(0001)-oriented wurtzite-phase ZnO, surface-hydroxylated to 5.6 bridging OH groups/nm², N atom (bonded to 2 C and Hf, and to Zn of the surface) of intact adsorbed HfCp(NMe2)3, surface concentration Γ = 0.92 nm⁻²
functional: HSE06 ΔSCF on r2SCAN+rVV10 geometries
remark: not checked against measurements; the slab has an unscreened polarization field; partly dissociated, with a bond stretched by over 18%; a bond of the surface opens
core-level shift of N 1s, referenced to N bonded to 2 C and Hf in isolated HfCp(NMe2)3, mean of 3 such atoms: -1.91 eV

orthorhombic disilicon dinitride oxide (Cmc2_1, orthorhombic), N vacancy, charge +3, atom: N with 4 Si at 1.79 to 2.04 Å, 4.5 Å from the defect
functional: PBEsol ΔSCF on r2SCAN geometries
remark: such values missed their lab check; metastable, as the same atoms form a lower defect; a lower, rearranged state exists
ΔBE(N 1s) vs. defect-free bulk: 2.58 eV

F/Si(100)-(2×1) (1 ML, one F per dimer atom), N atom (in C2H6N; bonded to 2 C, and to Si of the surface) of reacted Ta(NMe2)5 (split into C8H24FN4Ta (with F from the slab, with no bond to the surface) and C2H6N (on Si)), surface concentration Γ = 0.85 nm⁻²
functional: PBEsol ΔSCF on r2SCAN+rVV10 geometries
remark: not checked against measurements; other products may be lower
N 1s core-level shift vs. N bonded to 2 C and Ta in gas-phase Ta(NMe2)5, averaged over 5 such atoms: 1.07 eV

a-Al2O3 (7.2 OH/nm²), N atom (in C16H41N4Ta; bonded to H, 2 C and Ta; donating an H bond to O) of reacted Ta(NtBu)(NEt2)3 (turned into C16H41N4Ta (with H2 from the slab, on O)), surface concentration Γ = 0.45 nm⁻²
functional: r2SCAN ΔSCF on r2SCAN+rVV10 geometries
remark: not checked against measurements; one small patch, and a learned potential made the glass; the surface is metastable, as it has a lower form; other products may be lower
N 1s binding energy shift with respect to N bonded to 2 C and Ta in gas-phase TBTDET: 1.39 eV
initial-state part of the N 1s shift (relative to N bonded to 2 C and Ta in gaseous Ta(NtBu)(NEt2)3): 1.60 eV
final-state (screening) part of the N 1s shift (relative to N bonded to 2 C and Ta in gaseous Ta(NtBu)(NEt2)3): -0.21 eV

pristine β-Si3N4(10-10), N atom (in C6H6N; bonded to H and C, and to Si of the surface) of reacted aniline (split into C6H6N (on Si) and H (on N)), surface concentration Γ = 0.76 nm⁻²
functional: r2SCAN ΔSCF on r2SCAN+rVV10 geometries
remark: not checked against measurements; other products may be lower
ΔE_B(N 1s) relative to N bound to 2 H and C in aniline vapor: -0.22 eV
initial-state part of the N 1s shift (relative to N bonded to 2 H and C in gaseous aniline): 1.44 eV
final-state (screening) part of the N 1s shift (relative to N bonded to 2 H and C in gaseous aniline): -1.66 eV

wurtzite gallium nitride (P6_3mc, hexagonal), substitutional Ge impurity at the Ga site adjacent to a substitutional Mg impurity at the Ga site, charge 0, atom: N with 1 Ge at 1.84 Å, 2 Ga at 1.95 to 1.96 Å and 1 Mg at 2.07 Å, 1.8 Å from the defect
functional: PBEsol ΔSCF on r2SCAN geometries
remark: such values missed their lab check
ΔBE(N 1s) vs. defect-free bulk: 0.00 eV

pristine β-Ga2O3(010), N atom (bonded to 2 C and Hf, and to Ga of the surface; N-C 1.49 to 1.50 Å, N-Hf 2.20 Å, N-surface Ga 2.02 Å) of intact adsorbed HfCp(NMe2)3, surface concentration Γ = 0.73 nm⁻²
functional: r2SCAN ΔSCF on r2SCAN+rVV10 geometries
remark: not checked against measurements; the surface is metastable, as it has a lower form; partly dissociated, with a bond stretched by over 18%; a bond of the surface opens
core-level shift of N 1s, referenced to N bonded to 2 C and Hf in isolated HfCp(NMe2)3, mean of 3 such atoms: 1.91 eV
initial-state part of the N 1s shift relative to N bonded to 2 C and Hf in gaseous HfCp(NMe2)3, a mean over 3 such atoms: 2.98 eV
screening part of the nitrogen 1s chemical shift, ref. N bound to 2 C and Hf in gaseous (C5H5)Hf(NMe2)3, averaged over 3 such atoms: -1.07 eV

hydrogen-free diamond(100) (2×1) symmetric-dimer surface, N atom (in C8H23HfN4; bonded to 2 C and Hf, and to C of the surface) of reacted Hf(NMe2)4 (split into C8H23HfN4 (on C) and H (on C)), surface concentration Γ = 0.99 nm⁻²
functional: PBEsol ΔSCF on r2SCAN+rVV10 geometries
remark: not checked against measurements; other products may be lower
N 1s core-electron binding energy shift (ΔCEBE) relative to N coordinated by 2 C and one Hf in the free TDMAH molecule: 1.82 eV

TiN(111) covered by 2/3 ML O + 1/3 ML OH, both on the N sites that continue the bulk lattice, N atom (in C8H27HfN4; bonded to 2 C and Hf) of reacted Hf(NMe2)4 (turned into C8H27HfN4 (with H3 from the slab, on O)), surface concentration Γ = 0.62 nm⁻²
functional: r2SCAN ΔSCF on r2SCAN+rVV10 geometries
remark: not checked against measurements; an idealized termination; other products may be lower; the hole is probably overscreened in this small cell; a charge-transfer final state, so the main line may lie higher
vacuum-referenced N 1s binding-energy shift (work function of the adsorbate-free surface added) vs. N bonded to 2 C and Hf in gas-phase tetrakis(dimethylamino)hafnium: 0.19 eV
final-state (screening) part of the N 1s shift (relative to N bonded to 2 C and Hf in gaseous Hf(NMe2)4, after adding the adsorbate-free surface's work function): -1.38 eV

OH-terminated α-cristobalite SiO2(101) bearing 4.9 single Si–OH groups per square nanometer, N atom (in C9H17HfN2; bonded to 2 C and Hf; accepting an H bond from O; one of 2 alike) of the adsorbed product of the step O-H* + HfCp(NMe2)3 → O-Hf(C5H5)(NMe2)2* + HNMe2, surface concentration Γ = 0.61 nm⁻²
functional: HSE06 ΔSCF on r2SCAN+rVV10 geometries
remark: not checked against measurements; the product may have lower forms
core-level shift of N 1s, referenced to N bonded to 2 C and Hf in isolated HfCp(NMe2)3, mean of 3 such atoms: 0.70 eV

Si(001)–Si4O5N2 interface, N atom (bonded to 1 H at 1.03 Å and 3 Si at 1.79 to 1.90 Å; bonded to the added H; 0.5 Å into the amorphous Si4O5N2 from the interface) at a regular Si-Si bond with added 2 H (charge +2; 0.6 Å into the Si from the interface) in a stack
functional: HSE06 ΔSCF
remark: atoms' shifts narrowly missed their lab check; one small model of the interface
core-level shift (CLS) of N 1s from its mean binding energy inside the pristine (defect-free) amorphous Si4O5N2: 2.09 eV

hydroxylated monoclinic HfO2 (-111) facet with 2.3 terminal OH and 2.3 μ-OH groups per nm², N atom (in C9H17HfN2; bonded to 2 C and Hf, and to Hf of the surface; one of 2 alike) of the adsorbed product of the step O-H* + HfCp(NMe2)3 → O-Hf(C5H5)(NMe2)2* + HNMe2, surface concentration Γ = 0.76 nm⁻²
functional: HSE06 ΔSCF on r2SCAN+rVV10 geometries
remark: not checked against measurements; the product may have lower forms
core-level shift of N 1s, referenced to N bonded to 2 C and Hf in isolated HfCp(NMe2)3, mean of 3 such atoms: 0.29 eV